Calculated properties

1. H-adsorbed Co(0001) (θ = 4.8 H/nm², initially adsorbate-free surface), reaction 1/2 H2(g) → H(surface), 0.63 nm² cell: RPBE//r2SCAN+rVV10 (remark: r2SCAN+rVV10 missed its lab check) integral reaction energy at this coverage, averaged from zero coverage -0.37 eV, mean reaction energy between 1.6 nm⁻² and this coverage -0.37 eV